Within HSE06+SOC, p-type carriers in Sr3Al3N5 in P-1 is found to have a max. power factor/τ (T = 300 K) of 12 ×10¹⁰ W/(m K² s), a max. power factor/τ (T = 600 K) of 14 ×10¹⁰ W/(m K² s) and a max. power factor/τ (T = 900 K) of 14 ×10¹⁰ W/(m K² s).

Free carriers (electrons) in shortite Na2Ca2(CO3)3 was studied in HSE06+SOC, where its max. power factor/τ (T = 300 K) equals 3.5 ×10¹⁰ W/(m K² s), its max. power factor/τ (T = 600 K) equals 9.4 ×10¹⁰ W/(m K² s) and its max. power factor/τ (T = 900 K) equals 16 ×10¹⁰ W/(m K² s).

Within r²SCAN+SOC, free carriers (electrons) in ilmenite sodium antimonate is found to have a max. power factor/τ (T = 300 K) of 2.7 ×10¹⁰ W/(m K² s), a max. power factor/τ (T = 600 K) of 7.5 ×10¹⁰ W/(m K² s) and a max. power factor/τ (T = 900 K) of 13 ×10¹⁰ W/(m K² s).

P-type carriers in ordered AlSb0.25As0.75 in P-43m was studied in HSE06+SOC, where its max. power factor/τ (Seebeck magnitude ≥ 100 μV/K, T = 300 K) equals 6.6 ×10¹⁰ W/(m K² s) and its max. power factor/τ (Seebeck magnitude ≥ 100 μV/K, T = 600 K) equals 26 ×10¹⁰ W/(m K² s).

Within HSE06+SOC, free carriers (electrons) in Zn4BeS5 in I-4m2 is found to have a max. power factor/τ (Seebeck magnitude ≥ 100 μV/K, T = 300 K) of 1.9 ×10¹⁰ W/(m K² s), a max. power factor/τ (Seebeck magnitude ≥ 100 μV/K, T = 600 K) of 5.3 ×10¹⁰ W/(m K² s) and a max. power factor/τ (Seebeck magnitude ≥ 100 μV/K, T = 900 K) of 21 ×10¹⁰ W/(m K² s).

P-type carriers in mercury(II) hydroxide nitrate in P2_1/c was studied in HSE06+SOC (remark: The holes are so heavy that they may hop rather than move in bands, which the calculation assumes), where its max. power factor/τ (T = 300 K) equals 11 ×10¹⁰ W/(m K² s), its max. power factor/τ (T = 600 K) equals 13 ×10¹⁰ W/(m K² s) and its max. power factor/τ (T = 900 K) equals 12 ×10¹⁰ W/(m K² s).

Within r²SCAN+SOC, holes in ZnInAlO4 in Cmcm is found to have a max. power factor/τ (Seebeck magnitude ≥ 100 μV/K, T = 300 K) of 10 ×10¹⁰ W/(m K² s).

Holes in In2SnS in I-42d was studied in HSE06+SOC, where its max. power factor/τ (T = 300 K) equals 10 ×10¹⁰ W/(m K² s), its max. power factor/τ (T = 600 K) equals 30 ×10¹⁰ W/(m K² s) and its max. power factor/τ (T = 900 K) equals 48 ×10¹⁰ W/(m K² s).

Within HSE06+SOC, free carriers (electrons) in Ti4SnO10 in P-1 is found to have a max. power factor/τ (T = 300 K) of 8.0 ×10¹⁰ W/(m K² s), a max. power factor/τ (T = 600 K) of 22 ×10¹⁰ W/(m K² s) and a max. power factor/τ (T = 900 K) of 33 ×10¹⁰ W/(m K² s).

Within HSE06+SOC, p-type carriers in BaSn2O3 in Imma is found to have a max. power factor/τ (T = 300 K) of 8.1 ×10¹⁰ W/(m K² s), a max. power factor/τ (T = 600 K) of 20 ×10¹⁰ W/(m K² s) and a max. power factor/τ (T = 900 K) of 32 ×10¹⁰ W/(m K² s).

P-type carriers in SrCa3Ti4O12 in Pm was studied in HSE06+SOC, where its max. power factor/τ (T = 300 K) equals 22 ×10¹⁰ W/(m K² s), its max. power factor/τ (T = 600 K) equals 45 ×10¹⁰ W/(m K² s) and its max. power factor/τ (T = 900 K) equals 54 ×10¹⁰ W/(m K² s).

Free carriers (electrons) in tetragonal β-bismuth oxide was studied in HSE06+SOC, where its max. power factor/τ (T = 300 K) equals 2.4 ×10¹⁰ W/(m K² s), its max. power factor/τ (T = 600 K) equals 6.7 ×10¹⁰ W/(m K² s) and its max. power factor/τ (T = 900 K) equals 12 ×10¹⁰ W/(m K² s).

Within r²SCAN+SOC, holes in CaThBr6 in Pmma is found to have a max. power factor/τ (T = 300 K) of 4.4 ×10¹⁰ W/(m K² s), a max. power factor/τ (T = 600 K) of 7.9 ×10¹⁰ W/(m K² s) and a max. power factor/τ (T = 900 K) of 10 ×10¹⁰ W/(m K² s).

Free carriers (electrons) in Ba3Ir2H12 in P-3m1 was studied in HSE06+SOC, where its max. power factor/τ (T = 300 K) equals 20 ×10¹⁰ W/(m K² s), its max. power factor/τ (T = 600 K) equals 34 ×10¹⁰ W/(m K² s) and its max. power factor/τ (T = 900 K) equals 40 ×10¹⁰ W/(m K² s).

Within HSE06+SOC, free carriers (electrons) in half-Heusler HfIrSb is found to have a max. power factor/τ (T = 300 K) of 14 ×10¹⁰ W/(m K² s), a max. power factor/τ (T = 600 K) of 43 ×10¹⁰ W/(m K² s) and a max. power factor/τ (T = 900 K) of 74 ×10¹⁰ W/(m K² s).

Within r²SCAN+SOC, p-type carriers in AgAs2 in P2_1/c (remark: The undoped crystal's own electrons and holes change the coefficient by 10 μV/K or more up to 10¹⁸ per cm³ at 600 K and up to 10¹⁹ at 900 K, and the second set's often at heavier doping and lower temperature too. Those values, of which some even have their sign reversed, hang on the gap, and on giving electrons and holes the same relaxation time. r2SCAN usually makes a gap too narrow. HSE06 gives these bands a gap of 0.95 eV) is found to have a max. power factor/τ (Seebeck magnitude ≥ 100 μV/K, T = 300 K) of 18 ×10¹⁰ W/(m K² s).